DFT results

r2SCAN meta-GGA gives PdSe₃SrY [Cmcm] a ħω_p (intraband, unscreened) of 1.91 eV, a minimum unscreened plasma energy over polarizations of 1.25 eV, a first (lowest) plasmon energy of 1.32 eV, a width of the transparent region above the plasmon frequency of 0.00 eV, an absorptance averaged over the solar spectrum in the opaque limit of 73 % and a VLT (10 nm film) of 72 %.
r2SCAN meta-GGA gives Ti2PbC [P63/mmc] a ħω_p (intraband, unscreened) of 4.48 eV, a minimum unscreened plasma energy over polarizations of 2.67 eV, a first (lowest) plasmon energy of 15.91 eV, an absorptance averaged over the solar spectrum in the opaque limit of 46 %, a VLT (10 nm film) of 27 % and a spectral extent of optical hyperbolicity of 0.00 eV.
r2SCAN meta-GGA gives MgRuIn4 [I4/mcm] a ħω_p (intraband, unscreened) of 3.82 eV, a minimum unscreened plasma energy over polarizations of 3.64 eV, a first (lowest) plasmon energy of 12.53 eV, an absorptance averaged over the solar spectrum in the opaque limit of 41 %, a VLT (10 nm film) of 22 % and a spectral extent of optical hyperbolicity of 0.00 eV.
r2SCAN meta-GGA gives MnO₆TeTl [P312] a ħω_p (intraband, unscreened) of 1.75 eV, a minimum unscreened plasma energy over polarizations of 1.54 eV, a first (lowest) plasmon energy of 0.77 eV, an interband threshold energy E_ib of 1.10 eV, a width of the transparent region above the plasmon frequency of 0.34 eV and an absorptance averaged over the solar spectrum in the opaque limit of 78 %.
r2SCAN meta-GGA gives CaAg3 [Pmmn] a ħω_p (intraband, unscreened) of 5.98 eV, a minimum unscreened plasma energy over polarizations of 5.45 eV, a first (lowest) plasmon energy of 3.59 eV, a width of the transparent region above the plasmon frequency of 0.00 eV, a plasmonic figure of merit −ε′/ε″ at 633 nm of 2.6 and an absorptance averaged over the solar spectrum in the opaque limit of 19 %.
r2SCAN meta-GGA predicts that Hf₃Pt₂Zr₂ [C2/m] has a ħω_p (intraband, unscreened) of 2.90 eV, a minimum unscreened plasma energy over polarizations of 2.34 eV, a first (lowest) plasmon energy of 14.92 eV, a plasmonic figure of merit −ε′/ε″ at 633 nm of 0.03, an absorptance averaged over the solar spectrum in the opaque limit of 42 % and a VLT (10 nm film) of 22 %.
r2SCAN meta-GGA predicts that Al₄GaLa₂Pt₃ [P4̄m2] has a ħω_p (intraband, unscreened) of 4.24 eV, a minimum unscreened plasma energy over polarizations of 2.51 eV, a first (lowest) plasmon energy of 14.15 eV, a plasmonic figure of merit −ε′/ε″ at 633 nm of 0.58, an absorptance averaged over the solar spectrum in the opaque limit of 39 % and a VLT (10 nm film) of 33 %.
r2SCAN meta-GGA gives Pd₅Sc₂Ti [Pbam] a ħω_p (intraband, unscreened) of 3.07 eV, a minimum unscreened plasma energy over polarizations of 2.77 eV, a first (lowest) plasmon energy of 10.20 eV, an absorptance averaged over the solar spectrum in the opaque limit of 45 %, a VLT (10 nm film) of 27 % and a spectral extent of optical hyperbolicity of 0.00 eV.
r2SCAN meta-GGA gives IrMgSi [Pnma] a ħω_p (intraband, unscreened) of 4.22 eV, a minimum unscreened plasma energy over polarizations of 3.45 eV, a first (lowest) plasmon energy of 19.80 eV, an absorptance averaged over the solar spectrum in the opaque limit of 50 %, a VLT (10 nm film) of 27 % and a spectral extent of optical hyperbolicity of 0.00 eV.
r2SCAN meta-GGA predicts that GaSnZn₄ [F4̄3m] has a ħω_p (intraband, unscreened) of 10.33 eV, a first (lowest) plasmon energy of 12.79 eV, a plasmonic figure of merit −ε′/ε″ at 633 nm of 2.7, an absorptance averaged over the solar spectrum in the opaque limit of 9 %, a VLT (10 nm film) of 11 % and an interband ε_2 averaged over 800–2500 nm of 73.
r2SCAN meta-GGA gives MgPt5Si [P4/mmm] a ħω_p (intraband, unscreened) of 5.43 eV, a first (lowest) plasmon energy of 19.15 eV, a plasmonic figure of merit −ε′/ε″ at 633 nm of 0.03, an absorptance averaged over the solar spectrum in the opaque limit of 37 %, a VLT (10 nm film) of 17 % and a spectral extent of optical hyperbolicity of 0.00 eV.
r2SCAN meta-GGA gives TiPd3In [C2/c] a ħω_p (intraband, unscreened) of 2.71 eV, a minimum unscreened plasma energy over polarizations of 2.06 eV, a first (lowest) plasmon energy of 10.50 eV, an absorptance averaged over the solar spectrum in the opaque limit of 42 %, a VLT (10 nm film) of 21 % and a spectral extent of optical hyperbolicity of 0.00 eV.
r2SCAN meta-GGA predicts that SmCo3B2 [P6/mmm] has a ħω_p (intraband, unscreened) of 3.09 eV, a minimum unscreened plasma energy over polarizations of 2.16 eV, a first (lowest) plasmon energy of 13.59 eV, an absorptance averaged over the solar spectrum in the opaque limit of 44 %, a VLT (10 nm film) of 23 % and a spectral extent of optical hyperbolicity of 0.00 eV.
r2SCAN meta-GGA gives B₃₆CLi₃Si₉ [R3m] a ħω_p (intraband, unscreened) of 1.89 eV, a minimum unscreened plasma energy over polarizations of 1.67 eV, an absorptance averaged over the solar spectrum in the opaque limit of 73 %, a VLT (10 nm film) of 82 %, a spectral extent of optical hyperbolicity of 0.00 eV and an interband ε_2 averaged over 800–2500 nm of 8.1.
r2SCAN meta-GGA gives Cu₅Ga₂La [Immm] a ħω_p (intraband, unscreened) of 5.15 eV, a minimum unscreened plasma energy over polarizations of 4.63 eV, a first (lowest) plasmon energy of 13.29 eV, a plasmonic figure of merit −ε′/ε″ at 633 nm of 1.3, an absorptance averaged over the solar spectrum in the opaque limit of 29 % and a VLT (10 nm film) of 39 %.
r²SCAN+rVV10 gives BaCuSrTe₃ [Cmcm] a ħω_p (intraband, unscreened) of 1.71 eV, a minimum unscreened plasma energy over polarizations of 0.91 eV, a first (lowest) plasmon energy of 12.43 eV, an absorptance averaged over the solar spectrum in the opaque limit of 73 %, a VLT (10 nm film) of 88 % and a spectral extent of optical hyperbolicity of 0.00 eV.
r2SCAN meta-GGA predicts that BaIn₃Sn₂ [C2/m] has a ħω_p (intraband, unscreened) of 3.36 eV, a minimum unscreened plasma energy over polarizations of 2.33 eV, a first (lowest) plasmon energy of 10.94 eV, a plasmonic figure of merit −ε′/ε″ at 633 nm of 0.15, an absorptance averaged over the solar spectrum in the opaque limit of 38 % and a VLT (10 nm film) of 17 %.
r2SCAN meta-GGA predicts that Cu₄Sr₃Zn₄ [Immm] has a ħω_p (intraband, unscreened) of 4.85 eV, a minimum unscreened plasma energy over polarizations of 4.58 eV, a first (lowest) plasmon energy of 10.82 eV, a plasmonic figure of merit −ε′/ε″ at 633 nm of 1.3, an absorptance averaged over the solar spectrum in the opaque limit of 27 % and a VLT (10 nm film) of 38 %.
r2SCAN meta-GGA gives Al₂Sc₅Sn [I4/mcm] a ħω_p (intraband, unscreened) of 1.92 eV, a minimum unscreened plasma energy over polarizations of 1.80 eV, a first (lowest) plasmon energy of 14.01 eV, a plasmonic figure of merit −ε′/ε″ at 633 nm of 0.21, an absorptance averaged over the solar spectrum in the opaque limit of 45 % and a VLT (10 nm film) of 37 %.
r2SCAN meta-GGA gives ScRh8 [I4/mmm] a ħω_p (intraband, unscreened) of 4.33 eV, a minimum unscreened plasma energy over polarizations of 3.95 eV, a first (lowest) plasmon energy of 9.52 eV, a plasmonic figure of merit −ε′/ε″ at 633 nm of 0.83, an absorptance averaged over the solar spectrum in the opaque limit of 23 % and a VLT (10 nm film) of 14 %.
r²SCAN+U predicts that Cr₃F₉Rb [P6/mmm] has a ħω_p (intraband, unscreened) of 1.91 eV, a minimum unscreened plasma energy over polarizations of 0.31 eV, a first (lowest) plasmon energy of 2.32 eV, a width of the transparent region above the plasmon frequency of 5.36 eV, an absorptance averaged over the solar spectrum in the opaque limit of 75 % and a VLT (10 nm film) of 99 %.
r2SCAN meta-GGA gives C₅Ca₄Ni₂Rh [C2/m] a ħω_p (intraband, unscreened) of 1.77 eV, a minimum unscreened plasma energy over polarizations of 0.37 eV, a first (lowest) plasmon energy of 13.11 eV, an interband threshold energy E_ib of 0.33 eV, an absorptance averaged over the solar spectrum in the opaque limit of 63 % and a VLT (10 nm film) of 41 %.
r2SCAN meta-GGA gives Zr4Sb3 [I-43d] a ħω_p (intraband, unscreened) of 2.52 eV, a first (lowest) plasmon energy of 17.01 eV, a plasmonic figure of merit −ε′/ε″ at 633 nm of 0.06, an absorptance averaged over the solar spectrum in the opaque limit of 47 %, a VLT (10 nm film) of 35 % and an interband ε_2 averaged over 800–2500 nm of 35.
r2SCAN meta-GGA predicts that La₂Pd₃PtZn₄ [P4̄m2] has a ħω_p (intraband, unscreened) of 4.28 eV, a minimum unscreened plasma energy over polarizations of 3.65 eV, a first (lowest) plasmon energy of 10.89 eV, a plasmonic figure of merit −ε′/ε″ at 633 nm of 0.41, an absorptance averaged over the solar spectrum in the opaque limit of 35 % and a VLT (10 nm film) of 31 %.
r2SCAN meta-GGA predicts that BaNPd [P4₂/mmc] has a ħω_p (intraband, unscreened) of 3.81 eV, a minimum unscreened plasma energy over polarizations of 1.00 eV, a first (lowest) plasmon energy of 20.39 eV, an absorptance averaged over the solar spectrum in the opaque limit of 58 %, a VLT (10 nm film) of 68 % and a spectral extent of optical hyperbolicity of 0.77 eV.
r2SCAN meta-GGA gives LaMg2Ni [Cmcm] a ħω_p (intraband, unscreened) of 3.20 eV, a minimum unscreened plasma energy over polarizations of 2.27 eV, a first (lowest) plasmon energy of 11.53 eV, a plasmonic figure of merit −ε′/ε″ at 633 nm of 0.23, an absorptance averaged over the solar spectrum in the opaque limit of 38 % and a VLT (10 nm film) of 21 %.
r2SCAN meta-GGA gives As₂CaZr [R3̄m] a ħω_p (intraband, unscreened) of 2.13 eV, a minimum unscreened plasma energy over polarizations of 1.83 eV, a first (lowest) plasmon energy of 16.63 eV, an absorptance averaged over the solar spectrum in the opaque limit of 58 %, a VLT (10 nm film) of 46 % and a spectral extent of optical hyperbolicity of 0.00 eV.
r2SCAN meta-GGA gives Ba4Pd3In [Pmm2] a ħω_p (intraband, unscreened) of 2.42 eV, a minimum unscreened plasma energy over polarizations of 1.43 eV, a first (lowest) plasmon energy of 6.13 eV, an absorptance averaged over the solar spectrum in the opaque limit of 51 %, a VLT (10 nm film) of 38 % and a spectral extent of optical hyperbolicity of 0.00 eV.
r2SCAN meta-GGA predicts that Ag₂YZn₂ [C2/m] has a ħω_p (intraband, unscreened) of 5.03 eV, a minimum unscreened plasma energy over polarizations of 4.35 eV, a first (lowest) plasmon energy of 10.86 eV, a plasmonic figure of merit −ε′/ε″ at 633 nm of 0.23, an absorptance averaged over the solar spectrum in the opaque limit of 38 % and a VLT (10 nm film) of 29 %.
r2SCAN meta-GGA predicts that Cu₅Pt₆Zr [Cmmm] has a ħω_p (intraband, unscreened) of 5.26 eV, a minimum unscreened plasma energy over polarizations of 4.75 eV, a plasmonic figure of merit −ε′/ε″ at 633 nm of 0.14, an absorptance averaged over the solar spectrum in the opaque limit of 37 %, a VLT (10 nm film) of 21 % and a spectral extent of optical hyperbolicity of 0.00 eV.
r2SCAN meta-GGA predicts that Sc2Zn15Al2 [R-3m] has a ħω_p (intraband, unscreened) of 4.15 eV, a minimum unscreened plasma energy over polarizations of 3.89 eV, a first (lowest) plasmon energy of 12.99 eV, an absorptance averaged over the solar spectrum in the opaque limit of 36 %, a VLT (10 nm film) of 12 % and a spectral extent of optical hyperbolicity of 0.00 eV.
r2SCAN meta-GGA gives CuNb₅Ru₆ [Immm] a ħω_p (intraband, unscreened) of 2.74 eV, a minimum unscreened plasma energy over polarizations of 2.47 eV, a first (lowest) plasmon energy of 10.68 eV, an absorptance averaged over the solar spectrum in the opaque limit of 39 %, a VLT (10 nm film) of 11 % and a spectral extent of optical hyperbolicity of 0.00 eV.